DFT results

With r2SCAN ΔSCF on r2SCAN+rVV10 geometries, we obtain for a surface Ru atom (bonded to 6 Al and 4 Ru, and to C and W of the adsorbate; 0.1 Å above the adsorbate-free surface's top heavy atom; one of 2 alike) beside reacted W(CO)6 (split into C4O4W (on Al and Ru) and 2 × CO (on Ru)) on bare RuAl(110) (coverage 1.00 per nm²) (remark: its lab check passed, but had no case like this; other products may be lower) a core-level Ru 3d5/2 binding-energy shift (relative to the substrate's own line) of 0.50 eV, an initial-state part of the Ru 3d5/2 shift (relative to the substrate's own line) of 0.42 eV and a final-state (screening) part of the Ru 3d5/2 shift (relative to the substrate's own line) of 0.08 eV.